## amorphous SiO2 with 4.1 Si-CH3 per nm², etch step (*O)2Si(CH3)2 + HF(g) + H2O(g) → (*O)SiF(CH3)2 + *OH + H2O(g) (HF breaking the Si-O back bond, with H2O as the proton's relay), at the Si that starts bonded to O at 1.64, O at 1.65, C at 1.84 and C at 1.85 Å, whose 1.65 Å bond breaks, 1.45 nm² cell
HSE06-D3(BJ)//r²SCAN+rVV10 results
remark: one patch of a glass that a learned potential made; one site of one small amorphous model
calculated gap of the thin slab with its surface states (before the step): 6.96 eV
highest occupied level of the slab (before the step, relative to vacuum): -7.94 eV
lowest unoccupied level of the slab (before the step, relative to vacuum): -0.98 eV
calculated gap of the thin slab with its surface states (at the transition state): 6.59 eV

## pristine (0001) facet of β-phase Si₃N₄, etch step SF4(g) → 3 F (each on 1 Si) + SF (on 1 N), with the surface's Si-N parted (SF4 breaking its S-F bond), 1.50 nm² supercell
HSE06-D3(BJ)//r²SCAN+rVV10 results
remark: the surface is metastable, as it has a lower form
calculated gap of the thin slab with its surface states (before the step): 3.77 eV
highest occupied level of the slab (before the step, relative to vacuum): -6.76 eV
lowest unoccupied level of the slab (before the step, relative to vacuum): -2.99 eV
calculated gap of the thin slab with its surface states (with the products adsorbed): 1.62 eV

## Si(100)-(2×1), with one F on each dimer atom, etch step (*Si)CF3 → *SiF + CF2(g) (CF2 leaving; once the site has reacted with 2 F2; C in place of the reacting Si atom), 1.18 nm² cell
HSE06-D3(BJ)//r²SCAN+rVV10 results
remark: its k-points omit Γ, so the gap may be too wide
calculated gap of the thin slab with its surface states (before the step): 2.06 eV
highest occupied level of the slab (before the step, relative to vacuum): -7.23 eV
lowest unoccupied level of the slab (before the step, relative to vacuum): -5.17 eV

## Si₀.₅Ge₀.₅(100)-(2×1):H (one H per dimer atom), etch step (*Si)2Ge(OH)2 + H2O(g) → (*Si)Ge(OH)3 + *SiH (H2O breaking the Ge-Si back bond; once the site has reacted with 1 H2O), attack on the 2.41 Å bond of the Ge with pre-reaction bonds to O (1.79, 1.80 Å) and Si (2.40, 2.41 Å), in a cell of 1.22 nm²
r²SCAN+rVV10 results
remark: its k-points omit Γ, so the gap may be too wide; one random arrangement of the alloy
calculated gap of the thin slab with its surface states (before the step): 1.68 eV
calculated gap of the thin slab with its surface states (at the transition state): 1.35 eV
calculated gap of the thin slab with its surface states (with the products adsorbed): 1.79 eV

## chlorine-terminated germanium (111) with one Ge-Cl bond per top-layer atom, etch step (*Ge)3GeCl + NH3(g) → (*Ge)3Ge(NH2) + HCl(g) (NH3 replacing Cl), 1.25 nm² supercell
HSE06-D3(BJ)//r²SCAN+rVV10 results
remark: its k-points omit Γ, so the gap may be too wide; other bonds change too
calculated gap of the thin slab with its surface states (after the step, with any gaseous product gone): 1.74 eV
highest occupied level of the slab (after the step, with any gaseous product gone, relative to vacuum): -6.34 eV
lowest unoccupied level of the slab (after the step, with any gaseous product gone, relative to vacuum): -4.60 eV

## fluorinated α-Al2O3(0001), with 15.3 bridging F per nm², etch step *AlF3 + HF(g) → *AlF3-F + H (on 1 O) (HF splitting its H-F bond), 1.37 nm² supercell
r²SCAN+rVV10 results
calculated gap of the thin slab with its surface states (before the step): 7.71 eV
calculated gap of the thin slab with its surface states (at the transition state): 6.99 eV